Simulation summary

With r²SCAN, we obtain for the 237Np Mössbauer spectrum of CsRbNpCl6 (P-31c) a Np Mössbauer isomer shift with respect to NpAl₂ of -5 mm/s.
Calculations on the Ti-Fe-Al compound TiFe₄Al (No. 216) with r²SCAN yield a heat of formation of -0.20 eV atom⁻¹.